DFT results

clean (0001) facet of Ru, reaction [C2H5O]* + HfCl4 → Cl* + [C2H5O]HfCl3* at a full inhibitor layer of ethanol (bound by EtOH → C2H5O* + ½ H2; 5.7 per nm²), less one molecule per cell,, 1.57 nm² supercell; r2SCAN+rVV10 (remark: not checked against measurements); reaction energy from the separated reactants to the adsorbed products: -3.30 eV